Computed values

r2SCAN meta-GGA run on W occupying Ti sites at the (113) twin plane in C54 TiSi2, 1.4 solute atoms per nm², with a the shortest axis and c the longest (remark: the solute's site lies off the boundary plane) finished: nearest-neighbour W–Si spacing (minimum) = 2.47 Å, QTAIM (Bader) atomic charge of the W solute = -0.02 e, Δδn (normal expansion, relative to clean GB) = 0.01 Å